Formula; Symmetry; Method; Result
VRuNiSi3; #25; HSE03; DOS near E_F (about ±0.2 eV) 0.371 states/eV per atom
IrGe2; #225; MACE-MPA-0 (machine-learned potential); bulk elastic modulus 150 GPa